Simulation summary

| Crystal | System | Theory | Remark | Result |
|---|---|---|---|---|
| clean Ru(0001) | Mo atom (bonded to 2 O and 2 Cl, and to Ru of the surface) of intact adsorbed MoO2Cl2, coverage = 0.99/nm2 | PBEsol ΔSCF on r2SCAN+rVV10 geometries | not checked against measurements; partly dissociated, with a bond stretched by over 18%; at best metastable, as a reacted form is lower; less sure for a transition metal in a compound | core-level Mo 3d5/2 binding-energy shift (relative to Mo bonded to 2 O and 2 Cl in gaseous MoO2Cl2, after adding the adsorbate-free surface's work function) -5.07 eV |
| clean Ir(111) | Mo atom (bonded to 5 Cl, and to 3 Ir of the surface) of intact adsorbed MoCl5, coverage = 0.98/nm2 | r2SCAN ΔSCF on r2SCAN+rVV10 geometries | not checked against measurements; may be in another magnetic state; less sure for a transition metal in a compound | core-level Mo 3d5/2 binding-energy shift (relative to Mo bonded to 6 C in gaseous hexacarbonylmolybdenum, after adding the adsorbate-free surface's work function) -0.64 eV; initial-state part of the Mo 3d5/2 shift (relative to Mo bonded to 6 C in gaseous hexacarbonylmolybdenum, after adding the adsorbate-free surface's work function) 2.80 eV; final-state (screening) part of the Mo 3d5/2 shift (relative to Mo bonded to 6 C in gaseous hexacarbonylmolybdenum, after adding the adsorbate-free surface's work function) -3.44 eV |